DFT results

| compound | symmetry | theory | result |
|---|---|---|---|
| monoclinic MnGe2F6 | P21/c | r2SCAN+U | average on-site harmonic force constant for manganese 156 N/m; average on-site harmonic force constant for germanium 244 N/m; average on-site harmonic force constant for fluorine 105 N/m |
| monoclinic TaOBr2Cl | C2/m | r2SCAN+rVV10 | average on-site harmonic force constant for tantalum 374 N/m; average on-site harmonic force constant for oxygen 225 N/m; average on-site harmonic force constant for bromine 93 N/m; average on-site harmonic force constant for chlorine 109 N/m |
| monoclinic BiIn3S6 | P21/m | r2SCAN+rVV10 | average on-site harmonic force constant for bismuth 100 N/m; average on-site harmonic force constant for indium 127 N/m; average on-site harmonic force constant for sulfur 111 N/m |
| monoclinic Bi5CuS8 | C2 | DFT-r2SCAN | average on-site harmonic force constant for bismuth 95 N/m; average on-site harmonic force constant for copper 47 N/m; average on-site harmonic force constant for sulfur 86 N/m |